{"compound": "LiLaV2O6", "space_group": "Cmmm", "system": "(010) surface", "method": "r2SCAN", "surface energy γ [J/m^2]": 1.06}
{"compound": "(102) orthorhombic Cs3Ba2SrBi3 surface", "space_group": "Amm2", "method": "r²SCAN+rVV10", "surface energy γ [J/m^2]": 0.42}